First-principles data

When Ag1 In2 (R3m) (+1.5% uniaxial strain along [11-20], other dimensions held) is calculated with PBE (remark: doubtful), the strain energy is 0.689 meV atom⁻¹.

When MgZnF4 (Cmmm) (-0.8% uniaxial strain along [010]) is calculated with PBE, the strain energy is 0.371 meV atom⁻¹ and the uniaxial tensile stress (negative in compression) is -1.231 GPa.

When Al1 Ga5 N6 (P31m) (-0.75% biaxial strain in the (0001) plane) is calculated with PET-OMat-S+D3(BJ) (machine-learned potential), the strain energy is 1.709 meV atom⁻¹ and the direction-averaged in-plane stress σip (positive for tension) is -3.285 GPa.

We ran r2SCAN on a sheet of SnSiSSe3 (-1.2% biaxial strain in its plane) and found that its strain energy is 3.916 meV atom⁻¹ and its mean in-plane 2D stress (positive = tensile) is -1.371 N/m.

When As3 Mo4 P2 W1 (Cm) (-1% biaxial strain in the (010) plane) is calculated with SevenNet-0 (machine-learned potential), the strain energy is 1.580 meV atom⁻¹ and the direction-averaged in-plane stress σip (positive for tension) is -1.511 GPa.

When cubic ZnS (+0.5% uniaxial strain along [110]) is calculated with PBE, the strain energy is 0.113 meV atom⁻¹ and the uniaxial tensile stress (negative in compression) is 0.450 GPa.

When 2H-SiC (-1.5% uniaxial strain along [11-20]) is calculated with LDA, the strain energy is 3.680 meV atom⁻¹ and the uniaxial tensile stress (negative in compression) is -7.871 GPa.

When Al1 Ga1 In2 O6 (R3) (+2.25% uniaxial strain along [0001]) is calculated with MACE-MPA-0 (machine-learned potential), the strain energy is 4.274 meV atom⁻¹ and the uniaxial tensile stress (negative in compression) is 5.473 GPa.